Computed values

crystal	case	functional	remark	C_Q (e²qQ/h) of ⁷¹Ga [MHz]
amorphous InGaZnO₄	Ga atom (bonded to 4 O; 2.48 Å from the defect) at an O vacancy holding two H (charge +2; as one H on metal and a hydroxyl; the missing O was bonded to 1 In, 1 Ga and 1 Zn; nearest metals Zn at 1.9 Å, Ga at 2.0 Å, In at 2.5 Å, Ga at 2.7 Å and Ga at 3.1 Å)	LAK on r2SCAN geometries	such values missed their lab check; a learned potential made the glass	27.8